{"compound": "low-density a-InGaZnO4 (ρ = 5.24 g/cm³)", "system": "O atom (bonded to 3 In and 1 Zn at 2.10 to 2.19 Å), non-defective cell, melt-quench realization 2", "method": "r2SCAN", "remark": "such values missed their lab check; a learned potential made the glass", "NQCC C_Q for ¹⁷O [MHz]": 2.23, "EFG tensor asymmetry": 0.73}